Formula	Space group	System	Theory	Result
InGa3N3As	Cm	-	r2SCAN meta-GGA	density of states within about 0.2 eV of the Fermi energy 0.063 states/eV per atom
LaPb2NbO6	Pmm2	-	DFT (PBE)	CBM effective mass 0.42 m_e
Au2PdIn	P4/mmm	-	DFT-LDA	min. optical phonon freq. at Γ (imag. as negative) 81.53 1/cm
CuInSe2	Pmn21	+2% biaxial strain in the (010) plane, other dimensions held	SevenNet-l3i5 (machine-learned potential)	E_strained − E_unstrained 7.083 meV per atom; direction-averaged in-plane stress σ_ip (positive for tension) 2.130 GPa